DFT results

According to r2SCAN meta-GGA, Ta on Hf's site next to interstitial H in HfZrO4 in Pc (polar orthorhombic phase, Hf and Zr in alternate (001) planes, charge -2) has a Q_O (Bader, single atom at r = 4.3 Å from the defect centre) of -1.34 e, a Q_O (Bader, single atom at r = 4.6 Å from the defect centre) of -1.34 e, a Q_Hf (Bader, single atom at r = 4.7 Å from the defect centre) of 2.65 e and a Q_Zr (Bader, single atom at r = 4.7 Å from the defect centre) of 2.65 e.
According to r2SCAN meta-GGA, O vacancy with added S near the amorphous HfO2/amorphous In2O3 interface (2.4 Å into the a-In2O3 from interface 1) (remark: one site in one model; a metastable level in HSE06; the glass itself may hold the carrier; includes a wider rearrangement of the stack; its depth differs with its charge; the same calculation in HSE06 missed its lab check) has an ε(+1/0) − E_VBM, a-In2O3 of 0.37 eV.
According to HSE06 ΔSCF on r2SCAN+rVV10 geometries, an F atom (in F2HN, which has no bond to the surface; bonded to N; one of 2 alike) of reacted NF3 (split into F2HN (with H from the slab, with no bond to the surface) and F (on Si)) on H-terminated Si(110) (one H per top-layer Si atom) (at a coverage of 0.80/nm²) (remark: other products may be lower; less sure, as electrons probably drifted into a level that the hole pulls down) has a F 1s binding energy (referenced to the vacuum level of the adsorbate-free surface, calibrated to one measured line) of 692.21 eV.
According to RPBE//rev-vdW-DF2, SiH2I on the Ni-terminated (100) surface of δ-Ni2Si (axes b < a < c) bearing 2.9 PF3 species per nm² (in-plane cell area 1.05 nm²) (remark: the same calculation in rev-vdW-DF2 missed its lab check on clean surfaces; the layer rearranges into a higher form than its reference, and a lower one may exist) has a ΔEf (vs. SiH4(g), HI(g), H2(g)) of -1.41 eV.
At the DFT-LDA level, tetragonal P42/nmc HfO2 with La and V substituting 6.25% and 6.25% of the cations, respectively (fully relaxed Hf28La2V2O64 supercell, one special quasi-random structure) (remark: the same calculation in r2SCAN+rVV10 missed its lab check; the tetragonal cell is distorted, and is tetragonal only on average; the cell is held, and may deform if free; linear only in small fields) shows a mean strain-clamped static permittivity, electronic plus ionic of 33.0, a smallest principal component of the clamped static dielectric tensor of 24.5, an intermediate principal value of the clamped static dielectric tensor of 34.8 and a highest principal static relative permittivity at constant strain of 39.7.
At the LAK ΔSCF on r2SCAN geometries level, an O atom (of a hydroxyl; neighbours Zn at 1.99 Å (which has 4 O), Zn at 1.99 Å (4 O), In at 2.49 Å (4 O); H at 0.971 Å; 0.97 Å from the defect) at interstitial H (charge -1; as a hydroxyl; nearest metals Zn at 2.4 Å, Zn at 2.4 Å, In at 2.6 Å, In at 2.7 Å and Ga at 3.1 Å) in non-crystalline In–Ga–Zn oxide with [In]:[Ga]:[Zn] = 5:1:6 (remark: a learned potential made the glass; it may ionize in a larger cell; metals trap two of the electrons, and in HSE06 such forms are almost never as stable as charge +1; without the cell's charged background, about 0.2 eV higher per unit of positive charge) shows an O 1s core-level binding energy shift relative to the O average in the defect-free film of 1.67 eV.
At the optB88-vdW//rev-vdW-DF2 level, Si3H8* dissociation to SiH3SiHSiH3* and H* on the Co/Si-terminated CoSi(100) surface at a preadsorbed PF3 coverage of 4.3 nm⁻² (in-plane cell area 1.17 nm²) (remark: the same calculation in rev-vdW-DF2 missed its lab check on clean surfaces' barriers; the clean surface's value is doubtful; further bonds break past the saddle) shows an ETS(covered) − ETS(clean), both relative to the gas phase of 3.02 eV.
According to r2SCAN+rVV10, acetylacetone (enol) adsorbed on chlorinated α-Al2O3(0001), with 5.1 terminal Cl and 5.1 bridging OH per nm² (coverage 0.73 per nm², intact) has a slab deformation energy of 1.39 eV, an adsorbate preparation energy of 0.16 eV, an interaction energy (E_int) of the distorted fragments, adsorbate and surface of -2.73 eV and a change in nonlocal dispersion energy on adsorption of -0.54 eV.
According to DD-RSH-CAM, a substitutional gadolinium impurity at the tantalum site in ferroelectric LiTaO3 in #161 (remark: 4f levels left out) has a (4+/3+) defect level above the top of the valence band of 1.30 eV, a (4+/3+) defect level below the bottom of the conduction band of 5.24 eV, a (3+/2+) defect level above the top of the valence band of 1.94 eV, a (3+/2+) defect level below the bottom of the conduction band of 4.60 eV, a (2+/2-) defect level above the top of the valence band of 2.16 eV and a (2+/2-) defect level below the bottom of the conduction band of 4.38 eV.
At the r2SCAN on HSE06 geometries level, the complex formed by a substitutional arsenic impurity at the silicon site and a substitutional gallium impurity at the silicon site in quartz (SiO2) in #154 (charge -1, spin 1/2, about C1 symmetry, nucleus: O with 1 Si at 1.62 Å and 1 As at 1.88 Å, 1.88 Å from the atom with the most spin) (remark: this charge is never the stable one) shows a spin density integrated over the atom's Voronoi cell of 0.250 electrons.
At the harmonic transition-state theory on optB88-vdW//rev-vdW-DF2 level, the elementary step N2H4* + Cl* ⟶ NH2NH* + HCl* on Cl-precovered Ru(0001) at 5.9 Cl per nm² (in-plane cell area 1.02 nm²) (remark: the same calculation in rev-vdW-DF2 missed its lab check on clean surfaces' barriers) shows a log₁₀(k1/s⁻¹), forward step, per site with θ = 1 for each adsorbed reactant, T = 200 °C of -4.8, a log₁₀(k1/s⁻¹), forward step, per site with θ = 1 for each adsorbed reactant, T = 300 °C of -1.7, a log₁₀(k1/s⁻¹), forward step, per site with θ = 1 for each adsorbed reactant, T = 400 °C of 0.5 and a log10(k_rev/s⁻¹) at 300 °C, per site at unit coverages of 6.0.
According to r2SCAN-D4/SMD//B3LYP-D4 with no outer waters, the reaction of [Bi(C2H3O2)(H2O)6]²⁺ with C2H3O2⁻ in water to give [Bi(C2H3O2)2(H2O)5]⁺ and H2O (ligand, in any protonation state: acetate) (remark: the same calculation in ωB97M-V/SMD missed its lab check; the method's mean absolute error on like measurements is 10.1 log units) has a log10 of the association constant at 25 °C of 8.8.
According to HSE06-D3(BJ)//r2SCAN+rVV10, the reaction AsH3(g) + Cl* → AsH2* + HCl(g) (exchange with a surface group; the molecule's H atom bonds to the surface group's Cl atom, and the rest of the molecule stays on the surface) at a surface Ga atom on otherwise clean GaAs(111)A-2×2 (a neighbouring As bears H, 1.66 nm² cell) (remark: not checked against measurements) has an Ea from the adsorbed state of 1.32 eV, a transition-state energy relative to the separated reactants of 0.61 eV, a reverse activation energy from the adsorbed products of 0.22 eV and an effective energy barrier including the desorption step (largest climb from any state to any later state) of 1.59 eV.
According to PBEsol on HSE06 geometries, the complex formed by a substitutional aluminum impurity at the silicon site and a substitutional aluminum impurity at the silicon site in 4H-SiC (4H, charge state 0, total spin 1, on two cubic (k) Si sites, close to Cs symmetry) (remark: such values missed their lab check; the ground state is unsure; probably depends on the cell's size; not corrected for spin contamination; values under 150 MHz may be the supercell's) has a spin-spin contribution to the zero-field splitting D of 1059 MHz and a magnitude of the spin-spin contribution to the fine-structure parameter E of 56 MHz.
At the r2SCAN meta-GGA level, CoSi2 in Fm-3m (fluorite-type structure, in shear on (110) along [1-10], other stresses relaxed) (remark: past the first instability in r2SCAN) shows a lowest phonon frequency at 21% shear strain (small-supercell wavevectors, translational modes excluded, negative if imaginary) of -1.54 THz, a lowest phonon frequency at 31.5% shear strain (small-supercell wavevectors, translational modes excluded, negative if imaginary) of -2.96 THz and a lowest phonon frequency at 49% shear strain (small-supercell wavevectors, translational modes excluded, negative if imaginary) of -3.86 THz.
At the r2SCAN on HSE06 geometries level, the complex formed by a substitutional aluminum impurity at the tin site and a substitutional tantalum impurity at the tin site in rutile SnO2 in #136 (charge +1, spin 1/2, about Cs symmetry, nucleus: O with 1 Al at 2.03 Å and 2 Sn at 2.21 to 2.25 Å, with the most spin) (remark: in a test radical the isotropic part was over 25% off the all-electron value) shows a ¹⁷O Fermi contact term of -82.9 MHz and a ¹⁷O dipolar hyperfine coupling T (A∥ = a_iso + 2T) of -102 MHz.
According to r2SCAN+rVV10, an unsupported (100) nanosheet comprising 6 cationic layers of orthorhombic Pca21-Hf0.5Zr0.5O2 (c-axis polar, Hf and Zr planes alternating, (1×2) cell, no adsorbates, 2 Lu substituted for Hf and 1 O vacancy in each 51 Å² cell, dopants in the cation layer just below the surface at the face of lower vacuum level before doping) (remark: not checked against measurements; the doped film is only metastable) has a Lu substitution energy, bixbyite-structure Lu2O3 consumed and monoclinic HfO2 produced of 0.476 eV per Lu and a vacuum-level offset relative to its undoped value (high-E_vac face minus low-E_vac face, labelled prior to doping) of -0.52 eV.
At the r2SCAN+rVV10 level, the reaction Ge-Se + HCl → Ge-Cl + H-Se of one molecule with one Ge-Se bond in amorphous GeSe2 network (transition structure for scission of a representative 2.36 Å bond in a 102° Ge–Se–Ge bridge, target Ge bound to 4 Se, departing Se to 2 Ge) (remark: a learned potential made the glass) shows a Bader charge on Ge at the site of attack of 1.01 e, an atoms-in-molecules (AIM) net charge of the leaving selenium of -0.30 e, an AIM charge on the chlorine atom from the reactant molecule of -0.58 e and an AIM charge on the hydrogen atom being transferred of 0.18 e.
At the DD-r2SCAN level, the complex formed by a substitutional yttrium impurity at the lanthanum site and an oxygen vacancy in A-type La2O3 (charge-state-specific ground-state geometry) (remark: not checked against measurements) shows a V_rel (q = +1, EF = VBM) of -2.2 Å3 and a defect relaxation volume in charge state +1 at EF = E_CBM of -1.7 Å3.
According to HISS, a Si vacancy with added H near the interface of SiO2 on the polar faces of 4H-SiC (0.7 Å into the 4H-SiC from interface 1, the Si face, (0001), of 4H-SiC against SiO2) (remark: one site in one model; the defect moves or rebonds away from this site; includes a wider rearrangement of the stack; the passivant doesn't stay bonded at the defect; its depth differs with its charge; not checked against measurements) has a binding energy of H relative to a free H atom (positive if bound), charge state +2 before and after binding of 1.91 eV and a binding energy with respect to free atomic hydrogen (positive when bound) for EF at the valence band edge of 4H-SiC of 3.21 eV.
According to r2SCAN meta-GGA, vacancy-assisted copper migration in cubic PtAl2 in #225 (Al-site species + V_Al pair, chemical-potential range cut off by elemental precipitation or spontaneous vacancies, stability against other compounds not imposed) (remark: this method missed its lab check; diffusion in real samples may be far faster) has a Pt-rich activation energy for diffusion via equilibrium vacancies of 1.97 eV and an Al-rich activation energy for diffusion via equilibrium vacancies of 3.42 eV.
According to r2SCAN molecular dynamics, one impact of a neutral 25 eV Ar atom on amorphous InGaZnO4 (bare surface) (incidence along the surface normal, impact parameter 0.86 Å with respect to O at 2.0 Å depth and 1.02 Å with respect to Zn at 2.0 Å depth, surface temperature 0 K, depth counted downward from the top host atom) (remark: one trajectory, not a mean; a learned potential made the glass) has an Ek(slab) after 70.7 fs of 11.40 eV, an Ek(slab) after 88.7 fs of 11.22 eV, an Ek(slab) after 106.7 fs of 9.31 eV, an Ek(slab) after 124.7 fs of 8.56 eV, an Ek(slab) after 142.5 fs of 9.06 eV and an Ek(slab) after 184.5 fs of 7.64 eV.
At the RPBE//r2SCAN+rVV10 level, the etch reaction PbF2(s) + 2 pyridine(g) → PbF2(py)2(g) (py = pyridine) of PbF2 (bulk) in Fm-3m (remark: only r2SCAN+rVV10 has a lab check's verdict) shows a ΔE_rxn per atom removed (overall reaction) of 0.59 eV.
According to DFT-LDA, a bilayer of H-MoSTe (S-Mo-Te from the bottom) on H-MoSTe (Te-Mo-S from the bottom) in AbA BaB stacking (atomic planes listed from the bottom, A/B/C for anions and a/b/c for cations) (remark: not checked against measurements) has a perpendicular distance between facing atomic planes of neighbouring layers of 2.907 Å, a frequency of the shearing vibration between rigid layers of 15.8 cm⁻¹ and an interlayer breathing mode frequency in the rigid-layer approximation of 33.5 cm⁻¹.
According to DD-PBE0 on HSE06 geometries, the complex formed by a substitutional phosphorus impurity at the silicon site and an oxygen vacancy in zircon-type ZrSiO4 (charge 0, spin 1/2, about Cs symmetry, nucleus: Zr with 7 O at 2.12 to 2.28 Å, 3.67 Å from the atom with the most spin) (remark: hardly checked against measurements for such a metal; much of the isotropic part may be the PAW potential's error; the isotropic part is numerically unsure by about 3 MHz; the orbital term is left out, and may be large; the isotropic part lacks core polarization) has an isotropic ⁹¹Zr HFCC of 7.62 MHz.
At the LAK on r2SCAN geometries level, an O atom (bonded to 3 In and 1 Ga; 2.84 Å from the defect) at an O vacancy with one H 3.6 Å away (charge -1; as H on metal; the missing O was bonded to 3 In; the metals nearest to the vacant site are Ga at 1.7 Å, In at 1.7 Å, In at 2.3 Å, In at 3.1 Å and In at 3.1 Å) in non-crystalline In–Ga–Zn oxide with [In]:[Ga]:[Zn] = 3:1:1 (remark: such values missed their lab check; a learned potential made the glass; it may ionize in a larger cell; metals trap two of the electrons, and in HSE06 such forms are almost never as stable as charge +1) shows a ¹⁷O QCC (C_Q) of -2.84 MHz.
At the HISS level, Si dangling bond back-bonded to two Si and one O near the HfO2/Si(001) interface (0.6 Å into the Si from interface 2, the lower (001) face of Si against HfO2, total charge -1, reaction: Si-H + H in a bond of the channel → bare Si + H2) (remark: one path at one site in one model; the bonds that change differ from those named; an end point may not be fully relaxed; the path dips below its end; the reactants have a lower arrangement; the same calculation in HSE06 missed its lab check) shows a ΔE_rxn of 0.37 eV.
According to r2SCAN+rVV10, the band of the torsion of CH3 bonded to C (one mode per cell) at the reacting site after the step N-H* + Mo(NtBu)2(NMe2)2 → N-Mo(NtBu)2(NMe2)* + HNMe2 on β-Si3N4(0001) with 6.0 NH2/nm² and 6.0 NH/nm² (in-plane cell area of 1.5 nm²) (remark: not checked against measurements; the product may have lower forms) has an IR intensity per cell with the field normal to the surface of 0.1 km/mol.
At the ωB97X-D3(BJ) level, gaseous ZrH(vinyl)3⁺ (doublet, rearranged, cation of: hydridotrivinylzirconium) shows a closest Zr-H distance of 1.832 Å and a closest Zr-C distance of 2.115 Å.
According to LAK ΔSCF on r2SCAN geometries, the nearest metal to an H on metal at interstitial H (charge -1) in non-crystalline In–Ga–Zn oxide with [In]:[Ga]:[Zn] = 4:1:1 (remark: not checked against measurements; a learned potential made the glass; without the cell's charged background, about 0.2 eV higher per unit of positive charge; some sites aren't minima in HSE06; some sites include a lasting rearrangement of the glass; most sites probably have a lower form) has an In 3d core-level shift (CLS) averaged over 15 In sites and referenced to the mean In binding energy in the defect-free film of -0.10 eV, a min. ΔBE(In 3d) (15 In sites, vs. mean In BE of the defect-free film) of -0.42 eV, a highest In 3d core-level shift among 15 In sites, relative to the mean In 3d binding energy of the defect-free film of 0.19 eV and an In 3d XPS binding energy shift from the indium average of the defect-free film, mean of the 9 sites coordinated to 4 O and 1 H of -0.08 eV.
At the PBEsol ΔSCF on r2SCAN+rVV10 geometries level, an N atom (bonded to 2 C and Si, and to Zn of the surface) of intact adsorbed SiMe3(NMe2) on hydroxylated wurtzite ZnO(0001) with a bridging OH density of 5.6 × 10¹⁴ cm⁻² (at a coverage of 0.92/nm²) (remark: not checked against measurements; the slab has an unscreened polarization field; a bond of the surface opens) shows a N 1s BE shift referenced to N attached to 2 C and one Si in TMSDMA vapor of -0.78 eV.
According to RPBE//r2SCAN+rVV10, the reaction Ti(NMe2)3* → Ti(NMe2)2* + NMe2* (further dissociation; following Ti(NMe2)4 → Ti(NMe2)3* + NMe2*; the grafted Ti is bonded to three Al of the surface) on bare Al(111) surface (A = 1.10 nm² per surface cell) (remark: not checked against measurements; a structure isn't fully relaxed) has an E_act of 0.70 eV and a reverse barrier of 0.01 eV.